Calculations on CsTl₂In₃Br₆ (C2/m) with r²SCAN+rVV10 shifted to the HSE06 gap yield a refractive index in the long-wavelength limit of 2.34, a high-frequency relative permittivity of 5.47, a n(589 nm) of 2.54, a birefringence in the long-wavelength limit of 0.068, a 589 nm birefringence of 0.101 and a direct-transition absorption onset at α = 1 × 10⁴ cm⁻¹ of 2.60 eV.